{"formula": "Bi2Co2O7", "sg": "Fd-3m", "xc": "r2SCAN+U", "Bi 6s PDOS per atom integrated over occupied states": 1.6, "centroid of the occupied Bi 6s PDOS (EF = 0) [eV]": -8.86, "Bi 6p PDOS per atom integrated over occupied states": 1.2, "centroid of the occupied Bi 6p PDOS (EF = 0) [eV]": -4.73, "Co 3d PDOS per atom integrated over occupied states": 7.1, "centroid of the occupied Co 3d PDOS (EF = 0) [eV]": -2.71}